Calculated properties

Bi2Mg8Te5 [C2], carriers: holes / PBEsol, with HSE06's band energies / hole mobility from full matrix elements, along the best axis: 29 cm²/(V s) / weighted hole mobility, the mobility times the density-of-states mass to the power 3/2: 22 cm²/(V s) / momentum relaxation time of holes: 15 fs / size of the Seebeck coefficient with 10¹⁸ holes per cm³, by that model: 490 μV/K / holes' density-of-states mass on HSE06's bands: 1.15 mₑ